a-InGaZnO (In:Ga:Zn = 2:2:1), In atom (bonded to 6 O at 2.09 to 2.44 Å), quenched, defect-free, sample ID 7; LAK on r2SCAN geometries (remark: such values missed their lab check, which had only other elements; a learned potential made the glass); quadrupole coupling C_Q of ¹¹⁵In: -238 MHz